- Ta2NiPtSi2 (P-4m2): r2SCAN density 11.40 g cm⁻³, mean distance to the closest neighbouring atom 2.464 angstrom, average distance d_avg from Pt to the 8 nearest atoms 2.587 angstrom, average distance d_avg from Ni to the 8 nearest atoms 2.446 angstrom
- LiCNS (Pnma, orthorhombic), neutral C-on-S antisite, 32-atom supercell: HSE06 (remark: doubtful) calculated maximum bandgap in the neighbourhood of the Fermi energy 2.424 eV
- Au5Cu2 (C2/c): r2SCAN V/N 16.0 Å3/atom
- Fe3Al2 (Fdd2), (100) surface, 8.6 Å film: HSE06 (remark: doubtful: the cells may differ in a second way, such as a distortion that only some of them made, so their differences needn't come from the stated change) electronic density of states near the Fermi level (within about 0.2 eV) 0.299 states/eV per atom, DOS spin polarization near E_F -5.73 %, largest local magnetic moment (spin contribution) 3.093 Bohr magnetons
- FeIrB (Fdd2, orthorhombic): MACE-MPA-0 (machine-learned potential) V/N 11.8 Å3/atom
- CsSiTe3 (Cc, monoclinic), neutral vacancy on the Cs sublattice (17-fold site), 40-atom supercell: HSE06 calculated maximum bandgap in the neighbourhood of the Fermi energy 1.944 eV, calculated HOMO-LUMO energy gap ΔE_HL 0.000 eV
- Zr2TiSiO8 (Cmm2, orthorhombic), substitutional Nb on the Zr site (site 1 of 2), on 1 of 8 sublattice sites: HSEsol calculated maximum bandgap in the neighbourhood of the Fermi energy 1.925 eV, calculated HOMO-LUMO energy gap ΔE_HL 1.925 eV, total spin moment per cell 1 Bohr magnetons, largest local magnetic moment (spin contribution) 0.507 Bohr magnetons
- Cs2HgSnTe4 (I-42m, tetragonal), (100) face, 4.5 Å thick film: LDA ionization potential 5.05 eV
- KMnSbCl6 (P312), neutral Cu interstitial, 27-atom cell: PBEsol total spin moment per cell 14 Bohr magnetons, largest local magnetic moment (spin contribution) 4.374 Bohr magnetons
- UAs (Pm-3m), neutral As vacancy, 32-atom cell: PBEsol electronic density of states near the Fermi level (within about 0.4 eV) 2.357 states/eV per atom, DOS spin polarization near E_F 75.41 %, total spin moment per cell 44.55 Bohr magnetons, largest local magnetic moment (spin contribution) 2.261 Bohr magnetons
- anti-K2NiF4-type Ca4Bi2O, neutral vacancy on the Ca sublattice (10-fold site), 35-atom supercell: AM05 (remark: doubtful) total spin moment per cell 0.362 Bohr magnetons, largest local magnetic moment (spin contribution) 0.040 Bohr magnetons
- Nb6VPt (I4/mmm, tetragonal), neutral vacancy on the vanadium sublattice, relative to the pure elements, supercell of 32 atoms: SevenNet-l3i5 (machine-learned potential) energy of formation 1.40 eV